Simulation summary

crystal	space group	system	method	remark	surface formation energy [J m⁻²]
Co3Ga	I4/mmm	(100) slab, thickness t = 7.2 Å	r2SCAN	-	1.91
Mg2Ir2Si	P4/mbm	(100) slab, thickness t = 6.1 Å	PBEsol	-	1.99
Nb4Ir5Zn	P4/mmm	(110) slab, thickness t = 8.1 Å	HSE06	doubtful: it includes the strain energy of another functional's geometry	2.83
Cu2Al3	P-3m1	(11-20) slab, thickness t = 8.2 Å	HSE06	doubtful: it includes the strain energy of another functional's geometry	0.98
NiAl5	P-3m1	(11-20) surface, 7.0 Å film	r2SCAN	-	1.25
MgCd2O3	Cc	(010) slab, thickness t = 5.2 Å	r2SCAN+rVV10	-	1.32
Mg2YAg	F-43m	(110) slab, thickness t = 9.9 Å	r2SCAN+D3(BJ)+SOC	doubtful: it includes the strain energy of another functional's geometry	1.13
CsPbI3	Cmcm	(100) surface, 9.4 Å film	PET-OMat-S (machine-learned potential)	-	0.10
Na2CN2 (sodium carbodiimide)	C2/m	(010) slab, thickness t = 4.9 Å	r2SCAN+rVV10	doubtful: it includes the strain energy of another functional's geometry	0.44
WPd5Cu4	P4/mmm	(110) slab, thickness t = 5.9 Å	PET-MAD-S 1.6 (machine-learned potential)	-	1.96
InGaAl2P4	I-42m	(100) surface, 8.4 Å film	PBEsol	-	1.17
CaHfIr	P4/nmm	(100) slab, thickness t = 11.2 Å	PET-OMat-S (machine-learned potential)	-	1.08
Sr2Si (distrontium silicide)	Pnma	(110) slab, thickness t = 6.4 Å	PET-OMAD-S (machine-learned potential)	-	0.42
HfTiB4	I-4m2	(100) slab, thickness t = 6.4 Å	LDA	doubtful: it includes the strain energy of another functional's geometry	4.13
Sc5Al3	P4/mmm	(110) slab, thickness t = 4.4 Å	PBEsol	-	1.39
V3Mo	Cmcm	(001) slab, thickness t = 4.3 Å	LDA	doubtful: it includes the strain energy of another functional's geometry	3.02
Pd7InSb2	I4/mmm	(100) slab, thickness t = 8.0 Å	optB88-vdW	doubtful: it includes the strain energy of another functional's geometry	1.19
CsRb3Au4	R-3m	(11-20) slab, thickness t = 11.5 Å	optPBE-vdW	doubtful: it includes the strain energy of another functional's geometry	0.26
MgLaCuZn	F-43m	(110) surface, 9.7 Å film	PET-MAD-S 1.6 (machine-learned potential)	-	0.91
WCo	R-3m	(11-20) slab, thickness t = 4.0 Å	EAM (force field)	-	2.55
Ta4PtNi	P4/mcc	(101) slab, thickness t = 3.9 Å	r2SCAN	-	2.74
PbSn2Te3	Immm	(010) slab, thickness t = 12.7 Å	SCAN+rVV10	doubtful: it includes the strain energy of another functional's geometry	0.27
MnGa2O4	C2/m	(010) surface, 6.0 Å film	SevenNet-l3i5 (machine-learned potential)	not the ground state	0.78
MnAgZn	P4/nmm	(100) surface, 6.9 Å film	r2SCAN	doubtful: it includes the strain energy of another functional's geometry	1.13